Calculated properties

Crystal; Space group; System; Functional; Remark; Result
cubic yttria; #206; Ge–vacancy defect pair (Ge_Y–V_Y), charge -1, spin 1/2, on the Y site with 6 O at a mean 2.28 Å and the Y site with 6 O at a mean 2.28 Å, about C1 symmetry, nucleus: Y with 6 O at 2.20 to 2.50 Å, 2.22 Å from the atom with the most spin; DD-PBE0 on HSE06 geometries; "this charge is never the stable one; the isotropic part lacks core polarization"; "⁸⁹Y isotropic hyperfine coupling constant 8.44 MHz; anisotropic ⁸⁹Y hyperfine parameter b (A∥ = a + 2b) -0.26 MHz"
arsenic selenide; #12; Pt in an interstitial position, in the growth that favours it most, with chemical potentials relative to the elements of -1.27 eV for Pt; r2SCAN+rVV10 with HSE06 band edges; "a lower state may be missing; not checked against measurements"; "formation energy (charge -2, Fermi level at VBM) 3.01 eV; formation energy with the Fermi level at midgap 1.85 eV"
amorphous Ta₂O₅ with 4.7 OH groups/nm²; -; "surface O atom (bonded to H and Ta, and to Ta of the adsorbate; level with the adsorbate-free surface's top heavy atom) beside the adsorbed product of the step O-H* + O-Ta(NMe2)4* → (O)2Ta(NMe2)3* + HNMe2 (earlier: Ta(NMe2)5 binds at O-H and loses NMe2 as HNMe2), coverage 0.79 per nm²"; PBEsol ΔSCF on r2SCAN+rVV10 geometries; "its lab check passed, but had no case like this; one small patch, and a learned potential made the glass; the surface is metastable, as it has a lower form; the product may have lower forms"; "O 1s binding energy (referenced to the vacuum level of the adsorbate-free surface, calibrated to one measured line) 537.02 eV; E_B(O 1s) − E_B(substrate O 1s) 1.68 eV"
RuF3 adsorbed on Al/Ru-terminated RuAl(110); -; -; detailed balance with unit sticking on r2SCAN+rVV10//rev-vdW-DF2; "the same calculation in rev-vdW-DF2 missed its lab check on binding energies; the slab's lower magnetic state isn't used"; "log10 of the desorption rate constant in s⁻¹ at 200 °C -35.6; log10 of the desorption rate constant in s⁻¹ at 300 °C -26.1; log10 of the desorption rate constant in s⁻¹ at 400 °C -19.4"
aluminum antimonide; #216; Mg_Al substitutional defect at a 30° Shockley partial with Al core, Burgers vector 1/6⟨112⟩, line along ⟨110⟩, glide plane (111), core structure: glide set, with its core atoms paired along the line, one defect per 17.5 Å of line; r²SCAN; "this method missed its lab check in Si; includes the potential of a charged line, which depends on the cell"; E_b to the dislocation (q = -1, E_b > 0 attractive) 0.14 eV
H-saturated Si(001)-(2×1) with in-plane strain ε_xx = ε_yy = −3.0%; -; neutral S atom on Si's site, 2.22 nm² cell; r2SCAN+rVV10; "a carrier lies partly on the slab's underside; includes a rearrangement of the surface; the dopant has lost some of that site's bonds"; "mean length of the S atom's bonds to the host (in the third atomic layer (between the dimer rows)) 2.16 Å; mean length of the S atom's bonds to the host (in the fourth atomic layer (between the dimer rows)) 2.17 Å"
HCl-covered tetragonal SrTiO₃(001), SrO-terminated, at 9.9 HCl per nm², starting from the bare surface; -; 1.21 nm² cell; r2SCAN+rVV10; a rebuilt layer, which a real surface needn't reach; "Q_Bader (mean, before modification) of surface Sr that ends up bonded to 3 added Cl 1.61 e; average Bader charge on surface Sr atoms with 3 added Cl, after surface modification 1.67 e; initial mean bond distance to back-bonded O neighbours, intact bonds, for surface Sr that takes up 3 added Cl 2.699 angstrom; avg. Sr-O back bond length, modified surface, intact bonds, surface Sr with 3 added Cl 2.718 angstrom"
a free-standing (011) film of 8 cation layers cut from monoclinic (P21/c) Hf0.5Zr0.5O2; -; Hf and Zr in alternate planes, with 3 × (O added as a peroxide) on each face per 38 Å² cell; r2SCAN+rVV10; "the same calculation in HSE06 missed its lab check; the k-mesh can miss a band edge"; "bulk-referenced IP of the surface with the higher vacuum energy 8.47 eV; bulk-referenced IP of the surface with the lower vacuum energy 7.69 eV"
O penetration TS at Mo₃Si(110) (Si-terminated); -; the most weakly bound atom of an adsorbed layer of 10.3 O atoms/nm² (7 per cell), with the others left on the surface, between its most stable site on the surface and that up to 2.15 Å deep; rev-vdW-DF2; -; "z(O) − z(top atoms of clean surface) -0.62 angstrom; O–Mo NN distance 1.93 angstrom; r(O···O) to the closest other O in the layer 2.57 angstrom; Bader charge of the oxygen atom -1.12 e"
clean (110) surface of GaSb; -; "reaction Al(CH3)3(g) → Al(CH3)2* + CH3* (dissociative adsorption; Al(CH3)2 goes to the Sb atom and CH3 to the Ga atom) at two bonded surface atoms (bare Ga and bare Sb), 1.58 nm² cell"; r2SCAN+rVV10; -; "transition-state interatomic distance of the Al–Sb bond made in the reaction 2.64 angstrom; transition-state interatomic distance of the C–Ga bond made in the reaction 2.02 angstrom; R(Al-C) in the transition-state geometry, bond broken 2.76 angstrom; lower bound on the magnitude of the imaginary frequency at the transition state 49 1/cm"
corundum (aluminum oxide); -; C–Mg defect pair (C_O–Mg_Al), charge 0, spin 1/2, about C1 symmetry, nucleus: Al with 5 O at 1.87 to 1.98 Å and 1 C at 1.94 Å, 1.94 Å from the atom with the most spin; HSE; the isotropic part lacks core polarization; "isotropic component of the aluminum-27 hyperfine interaction -38.1 MHz; ²⁷Al dipolar hyperfine coupling b (A_∥ = a_iso + 2b) -0.47 MHz"
4H-silicon carbide; #186; B–Cl defect pair (B_Si–Cl_C), 4H polytype, charge +1, spin 1/2, on the hexagonal site of C and the quasi-cubic site of Si, about C1 symmetry, nucleus: Si with 4 C at 1.89 to 1.90 Å and 1 Si at 2.64 Å, 2.64 Å from the atom with the most spin; DD-PBE0 on HSE06 geometries; the isotropic part lacks core polarization; "Si-29 contact hyperfine constant -23.3 MHz; A_dip(²⁹Si) (A∥ = A_iso + 2A_dip) -1.31 MHz"